At the LAK on r2SCAN geometries level, an O atom (bonded to 3 In and 1 Ga; 3.56 Å from the defect) at interstitial H (charge -1; as a hydroxyl; nearest metals Ga at 2.4 Å, In at 2.5 Å, Zn at 2.6 Å, In at 2.7 Å and Zn at 2.7 Å) in amorphous InGaZnO4 (cooled at 270 K/ps) (remark: such values missed their lab check; a learned potential made the glass; it may ionize in a larger cell; metals trap two of the electrons, and in HSE06 such forms are almost never as stable as charge +1; includes a lasting rearrangement of the glass) shows a ¹⁷O quadrupole coupling C_Q (eQV_zz/h) of -2.75 MHz.